With GGA-PBE, we obtain for ordered SrHf$_{0.5}$Ti$_{0.5}$O$_3$ (No. 123) a D$_{calc}$ of 6.255 g/cm^3, an average nearest-neighbor distance of 2.161 Å, a lattice parameter along the a axis of 5.702 Å, a c of 4.063 Å and an average nearest-neighbor distance at the 6-coordinate Ti site of 1.986 Å. With DFT-LDA, we obtain for ordered Ge$_{0.25}$Si$_{0.75}$ (No. 166) an elastic stiffness c33 of 187.3 GPa, an elastic stiffness c44 of 54.76 GPa, a ν$_H$ of 0.230, a hardness (Vickers, empirical estimate) of 9.103 GPa, a polycrystalline longitudinal elastic wave velocity v$_l$ of 7.320 km s⁻¹ and a polycrystalline transverse sound velocity of 4.337 km s⁻¹.